Calculated properties

Calculations on bulk body-centred tetragonal (P42/mnm) ZnO with r²SCAN on r²SCAN+rVV10 geometries (remark: not checked against measurements) yield a total energy minus that of bulk wurtzite (B4, P63mc) of 65.5 meV per cation.